With DFT-HSE06, we obtain for the (110) facet of Cs2GeBr6 [#225] (slab thickness = 11.3 Å) a calculated energy gap of 2.2 eV.

Calculations on a neutral magnesium-on-cobalt antisite defect (MgCo) (site 4 of 4) in Mg3HfCo8 [#156] (36-atom supercell, referenced to the pure elements) with DFT-PBEsol yield a ΔEf of 1.2 eV.

With PET-OMat-S (machine-learned potential), we obtain for LaAuAsH [#156] a compression modulus of 76 GPa.

Calculations on Mg2Y2Ag3Au [#107] with DFT-PBEsol yield a ΔHf of -0.4 eV/atom.